When Ga0.75Al0.25As (alloy, F-43m) is measured, the band gap is 1.81 eV (film, 300 K, direct, reflectivity). With PBE0, we obtain for Ga3AlAs4 (R3m) a calculated lowest direct bandgap of 2.123 eV. Calculations on NaLiBe2Bi2 (P-3m1) with optB86b-vdW yield a calculated lowest direct bandgap of 0.513 eV.